compound, space group, system, theory, remark, formation enthalpy [eV per atom]
monoclinic Ba6 Ge4 In1 Zn3, "C2, No. 5", -, hybrid DFT (HSE06), doubtful: it includes the strain energy of another functional's geometry, -0.50
tetragonal Ni8 V1, "I4/mmm, No. 139", -, DFT (r2SCAN), -, -0.09
tetragonal Cu2 Si2 Y1, "I4/mmm, No. 139", -, DFT (r2SCAN), -, -0.64
tetragonal Al5 Co2 Ni2 Ru1, "P4mm, No. 99", -, MACE-MPA-0 (machine-learned potential), -, -0.64
monoclinic Ge1 S1 Sn1 Te1, "Pm, No. 6", "2D slab, 1-layer", rVV10, -, -0.22
orthorhombic Au4 Ga1 Hf1, "Cmmm, No. 65", -, DFT (PBEsol), -, -0.40
orthorhombic Al4 Ba1 O8 Sr1, "Imm2, No. 44", -, rSCAN, doubtful: it includes the strain energy of another functional's geometry, -3.33
orthorhombic F5 Rb2 Ti1, "Immm, No. 71", -, r2SCAN+D3(BJ), doubtful: it includes the strain energy of another functional's geometry, -3.39
Hf2ZrS3Se3, P31m, "sheet, 1 layer", DFT (r2SCAN), doubtful: it includes the strain energy of another functional's geometry, -1.68
orthorhombic S2 Sc2 Se1, "Immm, No. 71", -, DFT (PBEsol), -, -1.89
Ag3O, P-31m, -, hybrid DFT (HSE06), -, 0.01
tetragonal Al2 La3 Mg1, "P4/mmm, No. 123", -, hybrid DFT (HSE06), doubtful: it includes the strain energy of another functional's geometry, -0.35
tetragonal Ru1 Ta1 Zr1, "I4mm, No. 107", -, r2SCAN+SOC, doubtful: it includes the strain energy of another functional's geometry, -0.41
orthorhombic Ca3 Ge6 Ni2 Pd1 Pt3, "F222, No. 22", -, DFT (r2SCAN), -, -0.71
orthorhombic B1 Pt1 V1, "Cmcm, No. 63", -, DFT (PBEsol), -, -0.66
monoclinic Si4 Ta3 Zr2, "P2₁/c, No. 14", -, r2SCAN+SOC, doubtful: it includes the strain energy of another functional's geometry, -0.87
cubic Ge1 O8 Zn6, "Fm-3m, No. 225", -, MACE-MPA-0 (machine-learned potential), -, -1.53
monoclinic Cd1 Ga2 Ge1 O6, "C2/c, No. 15", -, MACE-MPA-0+D3(BJ) (machine-learned potential), -, -1.81
monoclinic Ag2 Rh1 Sr4, "C2/m, No. 12", -, hybrid DFT (HSE06), doubtful: it includes the strain energy of another functional's geometry, -0.23
tetragonal Cr4 Mo1, "I4/m, No. 87", -, DFT (r2SCAN), -, 0.28
Ti2CoGa, P4/mmm, -, AM05, doubtful: it includes the strain energy of another functional's geometry, -0.43
Nb2WSeS5, Cm, -, HSE06+D3(BJ), doubtful: it includes the strain energy of another functional's geometry, -0.99
tetragonal Cu2 In1 Rh1, "I-4m2, No. 119", -, DFT-LDA, doubtful: it includes the strain energy of another functional's geometry, -0.08
monoclinic Ga1 In5 N6, "Cm, No. 8", -, optB88-vdW, -, -0.23